DFT results

Formula & Symmetry & Theory & Remark & Magnetization M [μ_B/atom] \\
\hline
Sn$_{2}$BaAsN & P$\bar{3}$m1, no. 164 & r2SCAN meta-GGA & - & 0.00 \\
Y2CoSnO6 & Pmc21 & r2SCAN+U+rVV10 & - & 0.00 \\
V8Cr4Ni3Si & Cmmm & r2SCAN meta-GGA & - & 0.00 \\
TaCuF$_{8}$ & P2$_{1}$, no. 4 & r2SCAN+rVV10 & - & 0.00 \\
Zn$_{2}$Mn$_{6}$CN & P4/mmm, no. 123 & r2SCAN meta-GGA & the magnetic order is undecided & 0.58 \\
MgZr(BO3)2 & R-3 & r2SCAN meta-GGA & - & 0.00 \\
PdMnGe$_{2}$ & Pmn2$_{1}$, no. 31 & r2SCAN meta-GGA & - & 0.73 \\
Mo$_{2}$YN$_{3}$ & Immm, no. 71 & r2SCAN meta-GGA & - & 0.00 \\
Fe$_{3}$Mn$_{3}$Si$_{2}$B & P$\bar{6}$2m, no. 189 & r2SCAN meta-GGA & - & 1.80 \\
RbAgSnBi2 & I4mm & r2SCAN+rVV10 & - & 0.00 \\
ordered Ga$_{0.2}$Al$_{0.8}$N & Cc, no. 9 & r2SCAN meta-GGA & - & 0.00 \\
VRu$_{2}$O$_{4}$F$_{2}$ & Pmn2$_{1}$, no. 31 & r2SCAN+U & the magnetic order is undecided & 0.00 \\